Formula	Space group	System	Theory	Electron band mass [mₑ]	experiment
BiScO4	P2/c	-	r2SCAN, without spin-orbit coupling, over all directions	0.45	-
hexagonal YAlCO	No. 186	-	DFT (r2SCAN)	0.50	-
rhombohedral GaS (gallium(II) sulfide)	No. 166	-	DFT (r2SCAN)	0.49	-
cesium silver bismuth chloride double perovskite	No. 225	-	r2SCAN+rVV10, without spin-orbit coupling, over all directions	0.39	-
GaAlSb2	P-4m2	-	HSE06 with spin-orbit coupling where it matters, over all directions	0.15	-
orthorhombic Cu₃VSe₂S₂	No. 35	-	r2SCAN, without spin-orbit coupling, over all directions	2.13	-
orthorhombic yttrium rhodium oxide (YRhO₃)	No. 62	-	r2SCAN, without spin-orbit coupling, over all directions	2.90	-
ZrTiS6	Pm	-	r2SCAN+rVV10, without spin-orbit coupling, over all directions	1.00	-
chalcopyrite silver gallium sulfide	No. 122	carriers: electrons	HSE06 with spin-orbit coupling where it matters, over all directions	0.20	-
BaPb3Te4	Cmmm	-	r2SCAN+rVV10, without spin-orbit coupling, over all directions	0.18	-
monoclinic Sr₂Ge₃O₈	No. 12	-	r2SCAN, without spin-orbit coupling, over all directions	0.38	-
CsCl3	Pnma	-	DFT (r2SCAN)	39.24	-
orthorhombic barium cadmium fluoride (BaCdF₄)	No. 36	-	r2SCAN+rVV10, without spin-orbit coupling, over all directions	0.60	-
orthorhombic SrZnO₂ (strontium zinc oxide)	No. 62	-	HSE06 with spin-orbit coupling where it matters, over all directions	0.35	-
HgZnO2	R-3m	-	HSE06 with spin-orbit coupling where it matters, over all directions	0.38	-
tetragonal gold aluminum selenide (AuAlSe₂)	No. 122	-	HSE06 with spin-orbit coupling where it matters, over all directions	0.12	-
rhombohedral mercury indium telluride (HgIn₂Te₂)	No. 166	-	HSE06 with spin-orbit coupling where it matters, over all directions	0.51	-
rhombohedral ordered Mg₀.₅Hg₀.₅O	No. 166	-	DFT (r2SCAN)	0.49	-
thortveitite-type indium disilicate	-	-	HSE06 with spin-orbit coupling where it matters, over all directions	0.39	-
orthorhombic barium yttrium zinc oxide (BaY₂ZnO₅)	No. 62	-	HSE06 with spin-orbit coupling where it matters, over all directions	1.15	-
SrCdS2	Pnma	-	r2SCAN, without spin-orbit coupling, over all directions	0.31	-
monoclinic In₃AsS₃	No. 8	-	HSE06 with spin-orbit coupling where it matters, over all directions	0.16	-
tetragonal ordered MgSe₀.₂S₀.₈	No. 139	carriers: electrons	HSE06 with spin-orbit coupling where it matters, over all directions	0.34	-
wurtzite gallium arsenide	-	-	r2SCAN, without spin-orbit coupling, over all directions	0.06	GaAs (cubic (Td), F-43m): electron mass = 0.066 m_e (single crystal)